Computed values

aqueous conversion of [CuF2(H2O)4] (octahedral, doublet) to [CuF2(H2O)2] (square planar, doublet), reaction balanced with liquid water / PBE0-D3(BJ)/SMD//B3LYP-D4 with no outer waters (remark: not checked against measurements) / standard Gibbs free energy change at 25 °C: -8.3 kJ/mol
aqueous conversion of [WO(C2O4)(OH)2(H2O)] (distorted octahedral, singlet, ligand bound by 2 carboxyl O) to [WO(C2O4)(OH)2] (square pyramidal, singlet, ligand bound by 2 carboxyl O), balanced by liquid water; ligand, in any protonation state: oxalate / LC-ωPBE-D3(BJ)/SMD//B3LYP-D4 with no outer waters (remark: not checked against measurements) / standard Gibbs free energy change at 25 °C: 22.7 kJ/mol
aqueous conversion of [ZrF3(OH)(H2O)4] (dodecahedral, singlet) to [ZrF3(OH)(H2O)2] (octahedral, singlet), reaction balanced with liquid water / r2SCAN-D4/SMD//B3LYP-D4 with no outer waters (remark: not checked against measurements) / standard Gibbs free energy change at 25 °C: -24.2 kJ/mol
aqueous conversion of [Co(OH)2(H2O)4]⁺ (octahedral, singlet) to [Co(OH)2(H2O)4]⁺ (octahedral, quintet) / r2SCAN-D4/SMD//B3LYP-D4 with no outer waters (remark: not checked against measurements) / standard Gibbs free energy change at 25 °C: -2.7 kJ/mol